Calculated properties

We ran HSE06 on r2SCAN geometries on a recoiling O atom in SiO2 (silicon dioxide) (α-quartz structure, PKA coordinated by 2 Si, 180-atom supercell, T = 0 K, recoil direction ~3° from [11-20] and 22° from the direction to a bonded neighbor, impact parameter 0.3 Å to the O atom 4.9 Å ahead, single trajectory at a PKA energy of 39.1 eV) (remark: not checked against measurements) and found that its stored defect energy after relaxation is 6.30 eV.
We ran RPBE on r2SCAN geometries on a recoiling Mg atom in MgO (magnesia) (space group Fm-3m, no. 225) (39.1 eV transferred to an atom coordinated to 6 O, single event, 184 atoms per cell, 0 K, initial momentum along [-0.03 0.87 1], 41° off the direction to a bonded atom, Mg lying 3.0 Å downrange at a lateral offset of 0.2 Å) (remark: not checked against measurements; may depend on the cell's size, as an interstitial ended nearer an image of its vacancy) and found that its stored defect energy after relaxation is 10.22 eV.
When a recoiling As atom in GaAs (gallium(III) arsenide) (space group F-43m, no. 216) (24.8 eV transferred to an atom coordinated to 4 Ga, single event, 144 atoms per cell, 0 K, initial momentum along [-0.08 -1 -0.75], 33° off the direction to a bonded atom, As lying 4.0 Å downrange at a lateral offset of 0.6 Å) is calculated with HSE06 on r2SCAN geometries (remark: not checked against measurements), the stored defect energy after relaxation is 8.34 eV.
We ran HSE06 on r2SCAN geometries on a recoiling Si atom in SiC (space group P63mc) (4H polytype, on one of the polytype's inequivalent sites, bonded to 4 C, 192-atom cell at 0 K, kicked about 3° off [10-10], 17° from pointing at a bonded neighbour, on a line that passes 0.5 Å from the C atom 1.8 Å ahead, one trajectory after a recoil of 24.8 eV) (remark: not checked against measurements) and found that its stored defect energy after relaxation is 6.32 eV.
When a recoiling N atom in Si3N4 (trisilicon tetranitride) (β-Si3N4-type cell of 182 atoms at 0 K, single simulation with 15.7 eV transferred to an atom on a triad axis and bound to 3 Si atoms, momentum transfer ∥ [-0.17 -0.01 0.19 -1], 70° from the direction toward a bonded atom, along a line at a perpendicular distance of 1.2 Å from the N atom 3.8 Å in front) is calculated with DFT-r2SCAN (remark: not checked against measurements), the stored defect energy after relaxation is 8.39 eV.
We ran PBEsol on r2SCAN geometries on a recoiling Al atom in Al2O3 (aluminium oxide) (corundum, CN = 6 (O), 190 atoms, 0 K, one run with E_PKA = 56.3 eV, direction [1 -0.81 -0.19 -0.49], 39° off a PKA-to-ligand vector, impact parameter b = 0.7 Å to Al 3.1 Å ahead) (remark: not checked against measurements) and found that its stored defect energy after relaxation is 7.32 eV.
When a recoiling O atom in HfO2 (hafnium dioxide) (baddeleyite structure, monoclinic angle β = 99°, a < b < c, 0 K, cell size 192 atoms, knock-on atom 4-coordinated by hafnium, initial kinetic energy 20.6 eV, directed about 3° from [-100] and 43° from one of its outward bond vectors, recoil axis offset 1.2 Å from the oxygen atom 2.2 Å ahead, single simulation) is calculated with DFT-r2SCAN (remark: not checked against measurements), the stored defect energy after relaxation is 5.26 eV.
We ran r2SCAN molecular dynamics on a recoiling Ge atom in Ge (germanium) (space group Fd-3m, no. 227) (primary knock-on atom with 4 bonds to germanium, 0 K simulation cell of 144 atoms, launched roughly 3° off [-1-1-1] and 69° from head-on toward a bonded neighbor, launch line passing 2.1 Å from the germanium atom 4.2 Å ahead) (remark: not checked against measurements) and found that its stored energy of the relaxed damage for a recoil energy of 9.95 eV is 6.01 eV.
When a recoiling O atom in Si2N2O (disilicon dinitride oxide) (sinoite lattice with c < b < a, 2-fold Si-coordinated site, cell size 200 atoms, temperature 0 K, knock-on direction ca. 3° off [0-10], 100° off the vector to a bonded neighbour, one simulation with 13.1 eV transferred to the struck atom) is calculated with RPBE on r2SCAN geometries (remark: not checked against measurements), the stored defect energy after relaxation is 6.70 eV.
We ran PBEsol on r2SCAN geometries on a recoiling Ge atom in SiGe (space group F-43m, no. 216) (struck atom bonded to 4 Si, 17.2 eV transferred, single event, 144 atoms per cell, 0 K, initial momentum along [0.32 -0.48 1], 26° off the direction to a bonded atom, Si lying 2.2 Å downrange at a lateral offset of 1.1 Å) (remark: not checked against measurements) and found that its stored defect energy after relaxation is 5.49 eV.
When a recoiling N atom in AlN (space group P63mc) (wurtzite structure, bonded to 4 Al, 192-atom cell at 0 K, kicked about 3° off [0001], 69° from pointing at a bonded neighbour, on a line that passes 0.2 Å from the Al atom 3.1 Å ahead, one trajectory after a recoil of 74 eV) is calculated with RPBE on r2SCAN geometries (remark: not checked against measurements), the stored defect energy after relaxation is 9.16 eV.
When a recoiling C atom in C (carbon) (space group Fd-3m, no. 227) (PKA coordinated by 4 C, 184-atom supercell, 0 K, recoil direction [-0.04 -0.73 1], 35° from the direction to a bonded neighbor, impact parameter 0.4 Å with the C atom 2.5 Å ahead) is calculated with r2SCAN molecular dynamics (remark: not checked against measurements), the stored energy of the relaxed damage for a recoil energy of 27.1 eV is 7.43 eV, the stored energy of the relaxed damage for a recoil energy of 29.7 eV is 7.43 eV and the stored energy of the relaxed damage for a recoil energy of 61.6 eV is 19.04 eV.